Calculated properties

KSc(SO4)2 (space group #164) | HSE | formation energy: -2.14 eV per atom
Sm2Ta2O7Cl2 (space group #12) | r²SCAN | formation energy: -3.29 eV per atom
Cs2Ag2Te2Cl (space group I4/mmm) | r²SCAN | formation energy: -1.00 eV per atom
MnMoO4F2 (space group #1) | r²SCAN+U | formation energy: -2.05 eV per atom
Cs3AuPb2Ge2 (space group #59) | r²SCAN+rVV10 | formation energy: -0.33 eV per atom
SnAs2S5 (space group C2) | GGA-PBE | formation energy: -0.19 eV per atom
RbMn(OH)4 (space group P-1) | r²SCAN+rVV10 | formation energy: -1.46 eV per atom
SrRh2Sb2 (space group P3221) | GGA-PBEsol | formation energy: -0.58 eV per atom
MnTiF5 (space group P-1) | r²SCAN | formation energy: -3.29 eV per atom
CuCo2O3 (space group #160) | r²SCAN+U | formation energy: -1.01 eV per atom
HfSb2 (space group #129) | r²SCAN | formation energy: -0.40 eV per atom
CaMn4Pd3O12 (space group #204) | GGA-PBE | formation energy: -1.38 eV per atom